Compound; Symmetry; Method; Absolute c-axis piezoelectric strain coefficient d33 [pC/N]
wurtzite LiBr; -; r2SCAN, for one domain at 0 K; 16.3
Zn₂CoMnO₄; #6; r2SCAN+U, for one domain at 0 K; 14.0
NaCaSb; #216; r2SCAN, for one domain at 0 K; 0.0